DFT results

Cu$_2$MgIn$_2$S$_5$ in Cm, #8
functional: perturbation theory (r2SCAN)
electronic permittivity, as AMSET was given it: 7.3

MgSiAsP in I2$_1$2$_1$2$_1$, #24
functional: perturbation theory (r2SCAN)
electronic permittivity, as AMSET was given it: 8.2